Computed values

LiCuO (I4/mmm)
functional: r2SCAN+U
net magnetization: 0.00 μB/atom

sulvanite-type copper tantalum telluride(100) surface
functional: DFT-r2SCAN
E_vac − E_VBM: 4.53 eV

ScTi2N2 (C2/m), spin-orbit: if heavy
functional: r2SCAN with the coupling to phonons
γ (r2SCAN, with SOC correction if any): 8.18 mJ/(mol K²)

Nb2AsO6F (Imma)
functional: DFT-HSE06
computed direct gap Eg^dir: 3.10 eV

Rb2SiS3 (C2/m)
functional: DFT-r2SCAN
modulus of elasticity in shear: 8 GPa
Young's modulus (Y): 21 GPa

K2MnV2O7 (P-421m)
functional: r2SCAN+U
average volume per atom: 17.1 Å³ per atom

Ag2GaAlO4 (P-3m1)
functional: DFT-r2SCAN
max. principal κL (300 K, BTE, r2SCAN): 28.24 W m⁻¹ K⁻¹

CaPdAlSi2 (I-4m2)
functional: first-order quasi-harmonic phonons in HSE06 (with r2SCAN's k-mesh correction)
V(300 K) from first-order QHA with HSE06: 17.83 Å³ per atom
fraction of the positive expansion contribution compensated by NTE modes (mode Grüneisen parameter γi < 0) at 300 K, calculated with HSE06: 0.00 %

Ba3Zr2O7 (I4/mmm)
functional: B3LYP
ε(0): 41.6

Ti4NiBi2 (I4/mcm)
functional: r2SCAN, for the best-conducting or the mean polarisation
lowest plasmon energy ħω_p (highest-conductivity or averaged polarization): 16.74 eV

Cu2ZnSiTeS3 (Cm)
functional: TASK
computed energy difference ΔEg between the smallest direct and fundamental band gaps in TASK: 0.03 eV

TaRhGa (P-62m)
functional: r2SCAN+rVV10
density ρ: 12.99 g cm⁻³
formation energy with respect to competing phases: 29 meV per atom
cohesive energy Ec: 6.31 eV/atom
total density of states (TDOS) at EF: 0.49 per eV per atom